Simulation summary

With rev-vdW-DF2//r2SCAN+rVV10, we obtain for AlMe2Cl adsorbed on AlN(0001), with three F for every four top Al atoms (coverage 1.00 per nm², reacted: split into AlC2H6 (on Al and F) and Cl (on Al), 1 Al-Cl bond opened) (remark: not checked against measurements; the slab has an unscreened polarization field; counts from the monomer, though the vapour can be largely dimers; other products may be lower) an energy of reactive adsorption from the gas phase, negative for exothermic adsorption of -3.33 eV.